Relaxed structures from a DFT study of the reaction Si3H8* → SiH3SiH2* + SiH3* on Si-terminated tetragonal MoSi2(112) precovered with 6.5 Br per nm²

They can include metastable forms and reference structures, such as a clean host or a free molecule. Learned potentials proposed many of the starting structures, and made any amorphous part.

A slab (Br8Mo24Si60), relaxed in rev-vdW-DF2 with the first 48 atoms held:
92
Lattice="12.8556 0 0 -3.222 9.6417 0 0 0 27.5" pbc="T T F"
Si 3.178 3.18 6
Si 9.606 3.18 6
Si -0.039 6.394 6
Si 6.389 6.394 6
Si 3.172 9.608 6
Si 9.6 9.608 6
Si 5.609 2.397 6.673
Si 12.036 2.397 6.673
Si 2.392 5.611 6.673
Si 8.82 5.611 6.673
Si -0.825 8.825 6.673
Si 5.603 8.825 6.673
Mo 1.581 1.583 7.321
Mo 8.009 1.583 7.321
Mo 4.793 4.797 7.321
Mo 11.22 4.797 7.321
Mo 1.576 8.011 7.321
Mo 8.004 8.011 7.321
Si 3.982 0.769 7.968
Si 10.41 0.769 7.968
Si 0.765 3.983 7.968
Si 7.193 3.983 7.968
Si 3.977 7.197 7.968
Si 10.404 7.197 7.968
Si 3.196 3.199 8.641
Si 9.624 3.199 8.641
Si -0.02 6.413 8.641
Si 6.407 6.413 8.641
Si 3.191 9.627 8.641
Si 9.619 9.627 8.641
Mo 5.597 2.385 9.289
Mo 12.024 2.385 9.289
Mo 2.38 5.599 9.289
Mo 8.808 5.599 9.289
Mo -0.836 8.813 9.289
Mo 5.591 8.813 9.289
Si 1.57 1.571 9.937
Si 7.997 1.571 9.937
Si 4.781 4.785 9.937
Si 11.209 4.785 9.937
Si 1.564 7.999 9.937
Si 7.992 7.999 9.937
Si 4 0.787 10.609
Si 10.428 0.787 10.609
Si 0.784 4.001 10.609
Si 7.212 4.001 10.609
Si 3.995 7.215 10.609
Si 10.423 7.215 10.609
Mo 3.172 9.632 11.243
Mo 9.614 9.622 11.23
Mo 3.176 3.174 11.277
Mo 9.61 3.187 11.255
Mo -0.006 6.394 11.26
Mo 6.412 6.39 11.262
Si 5.582 8.821 11.845
Si 12.006 2.429 11.856
Si 5.551 2.452 11.861
Si 2.409 5.597 11.867
Si 8.829 5.604 11.879
Si -0.855 8.823 11.895
Si 1.696 1.5 12.615
Si 8.149 1.543 12.57
Si 1.62 8.04 12.624
Si 8.046 8.009 12.623
Si 11.224 4.784 12.732
Si 4.833 4.803 12.823
Mo -2.409 7.209 13.134
Mo 4.01 7.237 13.147
Mo 10.462 0.77 13.159
Mo 0.805 4.028 13.213
Mo 7.273 4.047 13.221
Mo 4.04 0.728 13.284
Si 3.166 3.309 13.845
Si 0.039 6.341 13.793
Si 6.491 6.394 13.846
Si 9.694 3.086 13.855
Si 6.305 1.739 14.001
Si -0.195 1.7 14.058
Si 5.771 8.719 14.284
Si 9.276 5.407 14.475
Si 2.623 5.616 14.49
Si -0.548 8.514 14.497
Si 9.301 9.037 14.484
Si 2.981 9.107 14.499
Br 3.385 1.868 15.694
Br -0.004 3.324 15.756
Br 6.651 3.264 15.777
Br 9.392 5.304 16.741
Br 2.654 5.485 16.75
Br 8.591 8.958 16.658
Br -0.608 8.337 16.759
Br 3.047 9.146 16.785
